Simulation summary

compound & space group & case & functional & remark & result \\
\hline
HfN & Fm-3m & free-standing 0.45 nm thick (100) film, 2 atomic layers & r²SCAN & - & density of states at the Fermi level 0.483 states/(eV atom) \\
PtAl & P2_13, cubic & freestanding 3.9-nm-thick (100)-oriented thin film, 32 atomic layers thick, both Al/Pt surface layers 0.92 Å above the subsurface Al/Pt layer as cut & PBEsol + non-self-consistent spin-orbit coupling on rescaled r2SCAN geometries & - & density of states at the Fermi level 0.140 states/(eV atom) \\
Ni2Al3 & P-3m1, trigonal & freestanding nanowire (growth direction [0001], diameter 0.42 nm), wire stoichiometry Al3Ni2, 5 atoms in the 1D unit cell & RPBE on rescaled r2SCAN geometries & run without spin, though it may be magnetic & density of states at the Fermi level 0.850 states/(eV atom) \\
Al & Fm-3m, cubic & As randomly substituted for Al, defect-to-lattice-site ratio 2.9:100 & LDA on PBEsol geometries & - & density of states at the Fermi level 0.41 states/(eV atom) \\
NiAl & Pm-3m & randomly placed Rh atoms on Ni sites, 11.8 per 100 lattice sites, or 24% of the Ni sites & GGA-PBEsol & - & density of states at the Fermi level 0.46 states/(eV atom) \\
Nb3Al & Pm-3n, cubic & freestanding 0.98-nm-thick (100)-oriented thin film, 7 atomic planes, Al/Nb termination top and bottom & PBEsol + non-self-consistent spin-orbit coupling on rescaled r2SCAN geometries & functionals differ widely on its moments & density of states at the Fermi level 1.41 states/(eV atom) \\
PdSi & Pnma, orthorhombic & freestanding nanowire (growth direction [100], diameter 0.45 nm), wire stoichiometry Pd3Si3, 6 atoms in the 1D unit cell & RPBE on rescaled r2SCAN geometries & partly reconstructed from the ideal cut & electronic DOS per atom at the Fermi energy (smearing applied, Fermi energy in the bandgap) 0.0050 states/(eV atom) \\
amorphous solid W60Si15N25 & - & quenched from the melt & LDA on PBEsol geometries & a learned potential made the glass & N(EF) 0.47 states/(eV atom) \\
Ta & Im-3m, cubic & Ag randomly substituted for Ta, defect-to-lattice-site ratio 12.0:100 & GGA-PBEsol & - & density of states at the Fermi level 0.98 states/(eV atom) \\
Mo & Im-3m, cubic & Pd randomly substituted for Mo, defect-to-lattice-site ratio 12.0:100 & GGA-PBEsol & - & density of states at the Fermi level 0.75 states/(eV atom) \\
Pt2Si & I4/mmm, tetragonal & freestanding 1.29-nm-thick (001)-oriented thin film, atomic layers: 9, termination: Si on both faces & RPBE on rescaled r2SCAN geometries & - & density of states at the Fermi level 0.260 states/(eV atom) \\
CuAl2 & I4/mcm, tetragonal & freestanding 1.1-nm-thick (100)-oriented thin film, 11-atomic-layer slab with two Al-terminated surfaces, each cleaved 1.09 Å above the underlying Al layer, top side carrying an ordered F adlayer of 3.5 × 10¹⁴ atoms/cm² & PBEsol on rescaled r2SCAN geometries & partly reconstructed from the ideal cut & N(EF) per atom of the conductor 0.352 states/(eV atom) \\
Al3Ti & I4/mmm & randomly placed interstitial N atoms, D022 structure, 6.2 per 100 lattice sites & GGA-PBEsol & - & density of states at the Fermi level 0.36 states/(eV atom) \\
Pt2Al3 & P-3m1 & free-standing 1.04 nm thick (0001) film, 10 atomic layers, both faces Al-terminated and cut 0.97 Å above the next Pt layer & r²SCAN & - & density of states at the Fermi level 0.192 states/(eV atom) \\
Al3Sc & Pm-3m & randomly placed Re atoms on Al sites, 2.9 per 100 lattice sites, or 4% of the Al sites & r2SCAN on PBEsol geometries & - & density of states at the Fermi level 0.35 states/(eV atom) \\
Ni & Fm-3m, cubic & freestanding 1.8-nm-thick (111)-oriented thin film, 9-atomic-layer-thick film & RPBE on rescaled PBEsol geometries & - & density of states at the Fermi level 1.71 states/(eV atom) \\